DFT results

Compound  Space group  System  Method  Remark  Result
Fe4CoNi15  P4/mmm  -3% uniaxial strain along [110], other dimensions held  SevenNet-l3i5 (machine-learned potential)  -  energy difference ΔE with respect to the unstrained lattice 11.13 meV atom⁻¹; axial stress under uniaxial loading (tensile positive) -11.28 GPa
Ti2CuAl2  R3m  uniaxially strained by +1% along [0001]  EAM (force field)  -  energy difference ΔE with respect to the unstrained lattice 0.512 meV atom⁻¹; axial stress under uniaxial loading (tensile positive) 0.996 GPa
BaSrLaTaO6  Cm  uniaxially strained by +3% along [001]  r2SCAN  -  energy difference ΔE with respect to the unstrained lattice 7.322 meV atom⁻¹; axial stress under uniaxial loading (tensile positive) 5.145 GPa
CaCuAsF  P4/nmm  uniaxially strained by +1% along [100]  PET-OMat-S (machine-learned potential)  -  energy difference ΔE with respect to the unstrained lattice 0.113 meV atom⁻¹; axial stress under uniaxial loading (tensile positive) 0.301 GPa
Nb2MoIr3Co6  Pmmm  (001) plane strained biaxially by +2.4%  r2SCAN  doubtful  energy difference ΔE with respect to the unstrained lattice 17.42 meV atom⁻¹; ⟨σ∥⟩ (tension positive) 8.311 GPa
moganite (SiO2)  C2/c  shear strain of +3% between the [010] and [001] directions  r2SCAN  -  energy difference ΔE with respect to the unstrained lattice 0.488 meV atom⁻¹; tangential stress 0.409 GPa
Zr4N3  R3m  biaxially strained by +1.6% in the (0001) plane, cell otherwise fixed  MACE-MPA-0 (machine-learned potential)  -  energy difference ΔE with respect to the unstrained lattice 9.321 meV atom⁻¹; ⟨σ∥⟩ (tension positive) 6.439 GPa
Ag2ZnSiSSe3  Cm  (001) plane strained biaxially by +1.2%  PBEsol  -  energy difference ΔE with respect to the unstrained lattice 1.737 meV atom⁻¹; ⟨σ∥⟩ (tension positive) 1.070 GPa
CaSeO3  P2_1/c  (010) plane strained biaxially by -1.5%  MACE-MPA-0 (machine-learned potential)  -  energy difference ΔE with respect to the unstrained lattice 2.078 meV atom⁻¹; ⟨σ∥⟩ (tension positive) -1.532 GPa
H-type La2Si2O7  P-1  uniaxially strained by +1.6% along [010]  PBEsol  -  energy difference ΔE with respect to the unstrained lattice 1.420 meV atom⁻¹; axial stress under uniaxial loading (tensile positive) 2.171 GPa
Cu2ZnSnSe4  I-42m  shear strain of +2.25% between the [110] and [001] directions  PET-OMat-S (machine-learned potential)  -  energy difference ΔE with respect to the unstrained lattice 1.280 meV atom⁻¹; tangential stress 0.754 GPa
Ba4Zr3S10  I4/mmm  uniaxially strained by -3% along [110]  PBEsol  -  energy difference ΔE with respect to the unstrained lattice 6.215 meV atom⁻¹; axial stress under uniaxial loading (tensile positive) -2.611 GPa
HfSSe  P6_3mc  under uniaxial strain of +1.5% in the [1-100] direction, other dimensions fixed  rev-vdW-DF2  -  energy difference ΔE with respect to the unstrained lattice 1.965 meV atom⁻¹; axial stress under uniaxial loading (tensile positive) 1.869 GPa
Y3Au2Ag3  P-62m  uniaxially strained by +2% along [11-20]  SevenNet-l3i5 (machine-learned potential)  -  energy difference ΔE with respect to the unstrained lattice 1.697 meV atom⁻¹; axial stress under uniaxial loading (tensile positive) 1.158 GPa
Cu2GeSe3  Cc  shear strain of +3.6% between the [100] and [010] directions  r2SCAN  -  energy difference ΔE with respect to the unstrained lattice 2.990 meV atom⁻¹; tangential stress 1.217 GPa
Ba3GeO  Pnma  +2.4% shear strain between [001] and [100]  r2SCAN  -  energy difference ΔE with respect to the unstrained lattice 1.265 meV atom⁻¹; tangential stress 0.544 GPa
Pb4GeS2Se3  R-3m  -1.5% biaxial strain in the (11-20) plane  r2SCAN  -  energy difference ΔE with respect to the unstrained lattice 4.225 meV atom⁻¹; ⟨σ∥⟩ (tension positive) -1.720 GPa
Mn5Ga  Cmmm  +0.5% biaxial strain in the (001) plane  MACE-MPA-0 (machine-learned potential)  doubtful: it relaxed to a cell whose proportions differ from the given one's by over 8%  energy difference ΔE with respect to the unstrained lattice 0.482 meV atom⁻¹; ⟨σ∥⟩ (tension positive) 1.290 GPa
Hf5Ga3  P63/mcm  +1.6% biaxial strain in the (0001) plane, other dimensions held  SevenNet-0 (machine-learned potential)  -  energy difference ΔE with respect to the unstrained lattice 8.937 meV atom⁻¹; ⟨σ∥⟩ (tension positive) 4.318 GPa
YUO4  P4/mmm  +0.8% biaxial strain in the (001) plane  MACE-MPA-0 (machine-learned potential)  -  energy difference ΔE with respect to the unstrained lattice 2.323 meV atom⁻¹; ⟨σ∥⟩ (tension positive) 3.567 GPa
MnFeZn4  Immm  +1.12% shear strain between [100] and [001]  PET-OMat-S (machine-learned potential)  -  energy difference ΔE with respect to the unstrained lattice 0.261 meV atom⁻¹; tangential stress 0.536 GPa
TiV3O8  Pm  shear strain of +3.6% between the [100] and [010] directions  MACE-MPA-0 (machine-learned potential)  -  energy difference ΔE with respect to the unstrained lattice 1.253 meV atom⁻¹; tangential stress 0.660 GPa
orthorhombic BeSiN2  Pna21  +0.75% biaxial strain in the (001) plane  PET-OMAD-S (machine-learned potential)  -  energy difference ΔE with respect to the unstrained lattice 1.642 meV atom⁻¹; ⟨σ∥⟩ (tension positive) 4.168 GPa
BaCu2O2  I4_1/amd  (110) plane strained biaxially by -1.5%  r2SCAN  -  energy difference ΔE with respect to the unstrained lattice 2.665 meV atom⁻¹; ⟨σ∥⟩ (tension positive) -1.635 GPa
GaAlSe2  I4/mcm  (001) plane strained biaxially by +0.5%  PET-MAD-S 1.6 (machine-learned potential)  -  energy difference ΔE with respect to the unstrained lattice 0.213 meV atom⁻¹; ⟨σ∥⟩ (tension positive) 0.282 GPa
Mg2Sc2O5  P63/mmc  -3% uniaxial strain along [1-100]  PBEsol  -  energy difference ΔE with respect to the unstrained lattice 4.813 meV atom⁻¹; axial stress under uniaxial loading (tensile positive) -4.041 GPa
MnTeS2  R-3m  (0001) plane strained biaxially by -2%  LDA  -  energy difference ΔE with respect to the unstrained lattice 8.296 meV atom⁻¹; ⟨σ∥⟩ (tension positive) -3.711 GPa
Eu2MgZnAl6  C222  (100) plane strained biaxially by +1.5%  PET-OMat-S (machine-learned potential)  -  energy difference ΔE with respect to the unstrained lattice 3.466 meV atom⁻¹; ⟨σ∥⟩ (tension positive) 1.686 GPa
SiC2N4  Pn-3m  +2% biaxial strain in the (001) plane  CHGNet 0.3.0 (machine-learned potential)  -  energy difference ΔE with respect to the unstrained lattice -0.725 meV atom⁻¹; ⟨σ∥⟩ (tension positive) -0.302 GPa
Sr2Si3  Cmcm  biaxially strained by +2.4% in the (001) plane, cell otherwise fixed  PET-OMat-S (machine-learned potential)  -  energy difference ΔE with respect to the unstrained lattice 8.322 meV atom⁻¹; ⟨σ∥⟩ (tension positive) 2.115 GPa
SrCaIrPtSn4  Amm2  (001) plane strained biaxially by +1%  PET-OMat-S (machine-learned potential)  -  energy difference ΔE with respect to the unstrained lattice 1.801 meV atom⁻¹; ⟨σ∥⟩ (tension positive) 1.184 GPa
Zr2Al3  Fdd2  (001) plane strained biaxially by -3%  PET-MAD-S 1.6 (machine-learned potential)  -  energy difference ΔE with respect to the unstrained lattice 24.68 meV atom⁻¹; ⟨σ∥⟩ (tension positive) -7.399 GPa